According to DFT (r2SCAN), Ag3As2Se4 (space group #15) has a DOS-weighted average of E − EF over occupied Se 4p states of -3.05 eV.
At the DFT (r2SCAN) level, Sr2Ag2In (space group #15) shows a 4d orbital population per Ag atom (occupied states) of 9.9, a DOS-weighted average of E − EF over occupied Ag 4d states of -4.96 eV, a 5s orbital population per In atom (occupied states) of 1.6, a DOS-weighted average of E − EF over occupied In 5s states of -5.32 eV, a 5p orbital population per In atom (occupied states) of 3.2 and a DOS-weighted average of E − EF over occupied In 5p states of -1.45 eV.
At the DFT (r2SCAN) level, SrMnZr2N4 (space group Cmcm) shows a 3d orbital population per Mn atom (occupied states) of 5.3, a DOS-weighted average of E − EF over occupied Mn 3d states of -3.00 eV, a 4d orbital population per Zr atom (occupied states) of 2.2, a DOS-weighted average of E − EF over occupied Zr 4d states of -4.10 eV, a 2p orbital population per N atom (occupied states) of 4.3 and a DOS-weighted average of E − EF over occupied N 2p states of -3.93 eV.
According to DFT (r2SCAN), Ni2RhSb (space group #123) has an interband ε2 at 3 eV of 12 and an interband ε2 at 5 eV of 8.5.
At the DFT (r2SCAN) level, Eu2ClF3 (space group P-4m2) shows a magnetisation μ0M of 1.42 T.
At the DFT (r2SCAN) level, GdSF (space group #129) shows a mean net atomic charge of Gd from Bader analysis of 2.09 e, a mean net atomic charge of S from Bader analysis of -1.26 e and a mean net atomic charge of F from Bader analysis of -0.83 e.
At the DFT (r2SCAN) level, Gd2Ge2O7 (space group #1) shows a ratio of bulk to shear moduli (K/G) of 2.91, a longitudinal wave speed cL of 5.26 km/s, a shear sound velocity of 2.55 km/s, a Debye sound velocity vD of 2.87 km/s, a Debye temperature (ΘD) of 363 K and a minimum lattice contribution to the thermal conductivity of 1.0 W m⁻¹ K⁻¹.
At the DFT (r2SCAN) level, AuRu(PO4)2 (space group #2) shows an abs(m_spin) on Au (SOC) of 0.39 μ_B and an abs(m_spin) on Ru (SOC) of 1.13 μ_B.
At the DFT (r2SCAN) level, Sr2Rh3Si (space group #166) shows a closest Rh–Si contact distance of 2.58 Å and a closest Sr–Rh contact distance of 2.95 Å.
At the hybrid DFT (HSE06) level, K3NaZn2Ge2 (space group Pm) shows a calculated band gap of 0.57 eV.
At the r²SCAN+rVV10 level, Ba2Ge2Bi (space group #65) shows an ωp of 3.12 eV, a square root of the mean-square Fermi velocity of 5.22 ×10⁵ m/s, a bulk resistivity × electron mean free path of 30.0 ×10⁻¹⁶ Ω m², a minimum plasma energy ħω_p of 2.86 eV, a maximum Drude plasma frequency of 3.28 eV and a product of resistivity and electron mean free path along the most favourable axis of 23.4 ×10⁻¹⁶ Ω m².
At the r²SCAN+rVV10 level, NiGe4 (space group P4/mmm) shows a colour parameter L* of 85, an a* coordinate in CIELAB color space of -3, a b* (CIELAB color) of 2 and a chroma (C*ab) of 4.
According to r²SCAN+SOC, TiVFe4 (space group #216) has an orbital moment per Ti atom (M ∥ a) of -0.031 μ_B, an orbital moment per V atom (M ∥ a) of -0.056 μ_B and an orbital moment per Fe atom (M ∥ a) of 0.046 μ_B.
At the DFT (r2SCAN) level, TlAc2PuO8 (space group P2/m) shows a mean net atomic charge of Tl from Bader analysis of 1.53 e, a mean net atomic charge of Ac from Bader analysis of 2.35 e, a mean net atomic charge of Pu from Bader analysis of 2.75 e and a mean net atomic charge of O from Bader analysis of -1.12 e.
According to DFT (r2SCAN), AgSb (space group #12) has a partial DOS of Ag 4d states at EF per eV and Ag atom of 0.048, a partial DOS of Sb 5s states at EF per eV and Sb atom of 0.051 and a partial DOS of Sb 5p states at EF per eV and Sb atom of 0.39.
At the DFT (r2SCAN) level, Mg3Ni2Al (space group #227) shows an interband ε2 at 0.5 eV of 58, an interband ε2 at 0.75 eV of 26, an interband ε2 at 1 eV of 23, an interband ε2 at 1.25 eV of 26, an interband ε2 at 1.5 eV of 28 and an interband ε2 at 2 eV of 28.
At the DFT (r2SCAN) level, YScPdAu (space group #38) shows an atomic volume of 21.3 A^3/atom.
According to hybrid DFT (HSE06), SrBi2F8 (space group C2/m) has a calculated band gap of 5.84 eV.
According to DFT (r2SCAN), VMo2S4 (space group #15) has a bulk modulus B of 102 GPa.
At the r²SCAN+rVV10 level, La6Bi2Sb3Te (space group #12) shows a DOS-weighted average of E − EF over occupied Bi 6p states of -2.03 eV, a 5s orbital population per Sb atom (occupied states) of 1.5, a DOS-weighted average of E − EF over occupied Sb 5s states of -9.05 eV, a 5p orbital population per Sb atom (occupied states) of 3.8, a DOS-weighted average of E − EF over occupied Sb 5p states of -2.24 eV and a 5s orbital population per Te atom (occupied states) of 1.6.
At the DFT (r2SCAN) level, Sr2PdCuAs4 (space group Amm2) shows a formation energy per atom of -0.79 eV/atom.
At the DFT (r2SCAN) level, Bi2Te2O7 (space group #12) shows a modulus of rigidity of 20.6 GPa, an elastic modulus of 51.6 GPa, a Poisson's ratio of 0.25, a mass density of 7.04 g/cm3, a bulk modulus under hydrostatic loading of 27.0 GPa and a universal elastic anisotropy index of 3.7.
At the DFT (r2SCAN) level, Rh4Ir3Zn (space group #12) shows a ρλ figure of merit along the worst transport axis of 13.1 ×10⁻¹⁶ Ω m².
According to r²SCAN+rVV10, Cu2Ga2Te3S (space group #5) has a VB1–VB2 splitting of 0.03 eV.